First-principles data

With DFT (LDA), we obtain for an R-type BN homobilayer with Ab Bc stacking (sites lettered from the bottom, anions in capitals, in an applied vertical field D/ε0, positive upward, atoms held fixed) (remark: not checked against measurements) a clamped-ion out-of-plane polarizability per unit area over ε_0 (derivative of the potential step with respect to the field) of 4.16 angstrom.

With optB88-vdW//r2SCAN+rVV10, we obtain for the reaction Mo(NtBu)2(NMe2)2 → Mo(NtBu)(NMe2)2* + NtBu* (Mo(NtBu)2(NMe2)2 = bis(tert-butylimido)bis(dimethylamido)molybdenum) at a full inhibitor layer of trimethoxy(propyl)silane (bound by Si(nPr)(OMe)3 → SiC5H13O2* + CH2O* + ½ H2; 2.0 per nm²) on W(110) (clean surface) (1.48 nm² cell) (remark: not checked against measurements; from a constrained structure, not a true saddle; its electronic state is in doubt) an energy of the transition state with respect to the separated reactants of 7.24 eV, an activation energy E_a referenced to the adsorbed state of 8.41 eV and an increase in TS energy caused by the inhibitor, relative to the uninhibited surface, each at its best site of 11.74 eV.

Calculations on (cyclopentadienyl)tris(dimethylamido)hafnium adsorbed on a full inhibitor layer of pivalic acid (bound by tBuCOOH + OH* → C5H9O2* + H2O; 2.8 per nm²) on amorphous SiO₂ surface bearing 4.1 OH groups per nm² (1.45 nm² cell) with transition-state theory on optB88-vdW//r2SCAN+rVV10 (remark: not checked against measurements; one patch of a glass that a learned potential made; the slab has a lower form; with estimated vibrations) yield an Arrhenius activation energy for molecular desorption (250 °C) of 1.16 eV, a 150 °C rate constant for desorption as the intact molecule, as log10(k/s⁻¹) of 5.2, a 250 °C rate constant for desorption as the intact molecule, as log10(k/s⁻¹) of 7.9 and a 350 °C rate constant for desorption as the intact molecule, as log10(k/s⁻¹) of 9.7.

Calculations on polar orthorhombic (Pca21) ZrO2 with Ti on 6.25% of the cation sites ((111) film at -1% biaxial strain, one quasi-random Zr30Ti2O64 cell, single domain, axis 1 the long one and 3 along the polarization as counted from fluorite) with DFT-r2SCAN (remark: not checked against measurements) yield a d33,f along the film normal of -3.02 pm/V.

With LAK on r2SCAN geometries, we obtain for S-substituted GaN (P63mc, N-site dopant fraction 1.39%, dopant density 6.1×10²⁰ cm⁻³) (periodic array of neutral dopants, at the undoped r2SCAN lattice, no spin-orbit coupling) (remark: not checked against measurements) a ΔE_VBM (doped minus undoped, host cores aligned) of -0.024 eV, a spectral weight retained by the valence band edge of 99 %, a projection of the VBM state onto S of 0.4 %, a doping-induced conduction band edge shift (aligned at the host cores) of -0.008 eV, an unfolded spectral weight of the conduction band minimum of 99 % and a projection of the CBM state onto S of 0.5 %.

With CCSD(T)//ωB97X-D3(BJ), we obtain for the gas-phase dissociative ionization e⁻ + IrMeF → IrMe + F⁺ + 2 e⁻ (remark: not checked against measurements; a ground state's spin is unsure) an E_th (thermochemical, 0 K) of 21.39 eV.

Calculations on monoclinic (P21/c) ZrO2 with Se on 6.25% of the anion sites (stress-free, Zr32O60Se4 cell) with DFT (LDA) yield a mean static k value at fixed strain of 23.0, a smallest principal static relative permittivity, strain-clamped of 18.4, an intermediate principal static dielectric constant at constant strain of 25.0 and a highest principal static relative permittivity at constant strain of 25.5.

With DFT-r2SCAN, we obtain for an O atom (bonded to 2 In, 1 Ga and 1 Zn; 3.01 Å from the defect) at interstitial H (charge +1; as a hydroxyl; nearest metals Ga at 2.6 Å, In at 2.6 Å, Zn at 2.6 Å, Zn at 2.9 Å and Ga at 3.2 Å) in amorphous InGaZnO4 (remark: not checked against measurements; a learned potential made the glass; includes a lasting rearrangement of the glass; without the cell's charged background, about 0.2 eV higher per unit of positive charge; with the core hole its sign may differ) an O 1s binding energy shift without final-state effects, relative to the O average in the defect-free film of -0.30 eV and an initial-state O 1s core-level binding energy shift relative to the same atom in the defect-free structure of -0.94 eV.

With optB88-vdW//rev-vdW-DF2, we obtain for an adlayer of Cp on Mo(321) (1.67 nm² cell) (remark: not checked against measurements) an E_f per adsorbate at 0.6 nm⁻² (average, referenced to CH₄(g) and H₂(g)) of 3.16 eV, an E_f per adsorbate at 1.2 nm⁻² (average, referenced to CH₄(g) and H₂(g)) of 3.37 eV, an E_f per adsorbate at 1.8 nm⁻² (average, referenced to CH₄(g) and H₂(g)) of 3.44 eV, an E_f per adsorbate at 2.4 nm⁻² (average, referenced to CH₄(g) and H₂(g)) of 3.47 eV, an E_f per adsorbate at 3.0 nm⁻² (average, referenced to CH₄(g) and H₂(g)) of 3.62 eV and an E_f per adsorbate at 3.6 nm⁻² (average, referenced to CH₄(g) and H₂(g)) of 3.94 eV.

Calculations on a Hf atom (bonded to 4 I, and to 4 Ir of the surface) of intact adsorbed HfI4 on bare Ir(111) (coverage 0.98 per nm²) with PBEsol ΔSCF on r2SCAN+rVV10 geometries (remark: not checked against measurements; partly dissociated, with a bond stretched by over 18%; at best metastable, as a reacted form is lower; less sure for a transition metal in a compound) yield a XPS chemical shift of Hf 4f7/2 vs. Hf bonded to 4 I in HfI₄(g) (adsorbate-free surface work function added) of -2.00 eV.

Calculations on *COOH → *CO + *OH on the Si-terminated (112) facet of tetragonal-phase MoSi₂ with r2SCAN+rVV10//rev-vdW-DF2 (remark: not checked against measurements) yield a Δ_rE for separately adsorbed species of -0.73 eV.

Calculations on Zr on C's site in 4H-SiC (P63mc) (on the 2a site with 4 Si neighbours at a mean 1.89 Å) with G0W0@r2SCAN + r2SCAN relaxation energies (remark: less sure for a partly filled d or f shell; the host's gap may be too narrow; not converged with the cell's size; not checked against measurements) yield an ε(2+/1+) − E_v of 1.78 eV and an ε(1+/0) − E_v of 2.59 eV.